Computed values

formula & space group & system & measured & functional & remark & result \\
\hline
monoclinic Lu2Co3Si5 & C2/c, #15 & - & - & PBE & - & magnetization M 0.03 Bohr magnetons per atom \\
hexagonal Zr4AlInN2 & P-6m2, #187 & at the lattice parameters of Ti4AlInN2 & - & PBEsol & - & mean density of states in a window of roughly ±0.2 eV centred on EF 0.331 states/eV per atom \\
PdNiGeSi & Pm & - & - & PBEsol & - & average distance from the Pd site to its first coordination shell 2.592 Å \\
ZrSSe & - & freestanding sheet, at the lattice parameters of SnSSe & - & PBEsol & - & orientationally averaged effective hole mass (harmonic average) 0.202 mₑ \\
trigonal aluminum selenide & P-3m1, #164 & +0.8% uniaxial strain parallel to [1-100] & - & PBE+D3(BJ) & - & average lateral strain -0.169 % \\
C5Si7 & P3m1 & at 4.5 GPa & - & PBEsol & doubtful: the k-mesh, or the interpolation on it, may be too coarse & a-axis lattice constant 3.085 Å; c-axis lattice parameter 16.57 Å; ρ 3.120 g/cm^3; avg. NN distance rNN 1.839 Å; minimum first-shell distance around Si 1.872 Å; distance from Si to its farthest first-shell neighbor 1.904 Å \\
trigonal ordered VSe1.5Te0.5 & P3m1, #156 & - & - & PBE & - & magnetization M 0.23 Bohr magnetons per atom \\
monoclinic Na2In2S3 & C2/m, #12 & - & - & PET-MAD-S 1.6 (machine-learned potential) & without LO-TO splitting & highest Γ-point phonon frequency 332 cm⁻¹ \\
HfSiO4 & P21/c & - & HfSiO4 (amorphous): band gap = 6.0 eV & LDA & - & calculated band gap 3.06 eV \\
HgSb3 & Pm-3m & on the lattice of HgBi3 & - & PBE & - & calculated band gap 0.00 eV \\
tetragonal MnFeNi6 & P4/mmm, #123 & - & - & PBE & - & atomic volume 11.4 A^3/atom \\
tetragonal MgSnO2 & P4mm, #99 & - & - & PBE+D3(BJ) & - & electron effective mass 0.51 mₑ \\
rhombohedral Al2CS & R3m, #160 & +2% uniaxial strain parallel to [11-20] & - & PBE0 & - & calculated Eg (direct) 3.314 eV \\
cubic Y3TlZnP4 & P-43m, #215 & - & - & PBE & - & atomic volume 30.3 A^3/atom \\
orthorhombic Fe2CoNi3B6 & Amm2, #38 & -0.75% (010) biaxial strain & - & revTPSS & - & mean density of states in a window of roughly ±0.4 eV centred on EF 0.417 states/eV per atom; spin polarization ratio near the Fermi energy -7.06 %; maximum site-projected spin moment 1.241 Bohr magnetons \\
trigonal ordered CdS0.5Se0.5 & P3m1, #156 & -3% (0001) biaxial strain & - & MACE-MPA-0 (machine-learned potential) & - & atomic volume 27.2 A^3/atom \\